formula & system & method & remark & ⁶⁹Ga isotropic hyperfine coupling [MHz] & anisotropic part (A∥ − a_iso)/2 of the ⁶⁹Ga hyperfine interaction [MHz] \\
\hline
GaN (gallium mononitride) & iron incorporated on the gallium sublattice, charge 0, spin 5/2, about C3v symmetry, nucleus: Ga with 4 N at 1.95 Å, 3.18 Å from the atom with the most spin, mean of 3 alike & r2SCAN on HSE06 geometries & the isotropic part lacks core polarization; in a test radical the isotropic part was over 25% off the all-electron value & 5.38 & 1.09 \\